Formula & Space group & System & Functional & Remark & Result \\
\hline
lanthanum platinum borocarbide & I4/mmm, tetragonal & phosphorus on the carbon site (P$_{\mathrm{C}}$), 1-in-5 replacement & r²SCAN+SOC & doubtful: it includes the strain energy of another functional's geometry & substitution energy E$_{sub}$ 0.83 eV \\
LaPdSn(001) & Pnma, orthorhombic & 15.8 Å thin film & r²SCAN & - & N(E) within ~0.2 eV of E$_{F}$ 0.585 states/eV per atom \\
D022 niobium trialuminide & - & hafnium on the aluminum site (Hf$_{\mathrm{Al}}$) (site 1 of 2), 1-in-27 replacement & MACE-MPA-0 (machine-learned potential) & - & substitution energy E$_{sub}$ 1.25 eV \\
antiperovskite Sr$_{3}$SnO & - & arsenic on the tin site (As$_{\mathrm{Sn}}$), 1-in-7 replacement & PBEsol & - & substitution energy E$_{sub}$ -0.02 eV \\
hafnium(IV) selenide & Pca2$_{1}$, orthorhombic & - & PBEsol & - & volume per atom 22.2 Å^3/atom \\
Ge$_{4}$SSe$_{3}$ & Cmc2$_{1}$, orthorhombic & - & HSE06 & doubtful: it includes the strain energy of another functional's geometry & ΔH$_{f}$ -0.20 eV per atom \\
RuCo2Rh6 & Immm & - & r²SCAN & - & N(E) within ~0.4 eV of E$_{F}$ 1.304 states/eV per atom; spin polarization near the Fermi level 6.74 %; max. atomic spin moment m$_{s}$ 1.870 μ_B \\
Ta5NbC3Se6 & Cm & - & r²SCAN+D3(BJ) & - & ΔH$_{f}$ -0.93 eV per atom \\
VCrPd14 & P4/mmm & neutral Pd vacancy (site 3 of 5), 32-atom cell, from the pure elements & HSE06 & doubtful: it includes the strain energy of another functional's geometry & defect formation energy 1.09 eV \\
PtSSe & Cm & - & r²SCAN+D3(BJ) & - & a-axis lattice constant 12.27 angstrom; b 3.631 angstrom; c-axis length 8.231 angstrom; volumetric mass density 8.430 g/cm³; nearest-neighbor distance averaged over all atoms 2.424 angstrom; lattice angle β of the conventional cell 99.52 deg \\
RaSr$_{2}$F$_{6}$(100) & I4/mmm, tetragonal & 6.3 Å thin film & HSE06 & - & calculated direct band gap 6.763 eV \\
CdZn2HgSTe3 & Amm2 & - & Stillinger-Weber (force field) & - & transverse elastic wave velocity in the polycrystal 1.867 km/s; θ$_{D}$^el 203.9 K \\
Sc2SbTe & R3m & (11-20) surface, 8.1 Å film & r²SCAN & - & E$_{vac}$ − E$_{F}$ 3.82 eV \\
Mg$_{3}$Y$_{3}$Ir$_{2}$Zn & P31m, trigonal & neutral native zinc interstitial (Zn$_{\mathrm{i}}$), supercell of 27 atoms & PBEsol & - & N(E) within ~0.4 eV of E$_{F}$ 0.631 states/eV per atom \\
lead monosulfide(11$\bar{2}$0) & P6$_{3}$/mmc, hexagonal & 4.1 Å thin film & LDA & - & surface energy σ 0.44 J/m^2 \\
hexagonal chromium disilicide & - & tantalum on the chromium site (Ta$_{\mathrm{Cr}}$), 1-in-9 replacement & PBEsol & doubtful & substitution energy E$_{sub}$ 0.49 eV \\